DFT results

- V_O in a-InGaZnO4, average over 3 sites, each O site surrounded by 2 In + 1 Zn: DFT-HSE06 (remark: a learned potential made the glass; probably too shallow; leaves out levels buried in the valence band; some of its traps are shallow in r2SCAN, and may ionise in a larger cell) filled KS defect level vs. CBM, q = 0 -1.38 eV